Simulation summary

We ran r2SCAN+rVV10 on As_{Pb} (6-fold site) in tetragonal lead tetroxide (1 out of 12) and found that its substitutional energy is -0.34 eV.